First-principles data

Q: What does PBEsol+D3(BJ)-ATM give for ordered Cd0.25Zn0.75S0.75Se0.25 (Pmm2, No. 25)?
A: The average volume per atom is 20.7 Å³/atom.

Task: estimate the r2SCAN+rVV10 result for AlGeTe3 (P-31m, No. 162) (lattice fixed to that of AlSiTe3).
Answer: average nearest-neighbor distance 2.579 angstrom and mean distance d_avg of the 4 nearest atoms from the Ge site 2.518 angstrom

Task: estimate the SOGGA11 result for Co4Ni2Pt3 (C2/m, No. 12).
Answer: net magnetization 1.03 μB per atom

Q: What does HSE03 give for La2IrTe (R-3m)?
A: The single-crystal elastic constant C13 is 48.37 GPa, the single-crystal elastic constant C33 is 106.4 GPa, the single-crystal elastic constant C44 is 33.69 GPa, the Hill-averaged Poisson ratio is 0.302, the speed of sound (longitudinal, polycrystalline) is 3.610 km/s and the transverse wave speed cT in a polycrystalline solid is 1.924 km/s.